Computed values

formula	symmetry	theory	energy of formation [eV/atom]
LuV2O6	C2/m, monoclinic	HSE06 hybrid DFT	-2.84
Mg2ZnWN4	Pmn21, orthorhombic	r²SCAN+rVV10	-0.88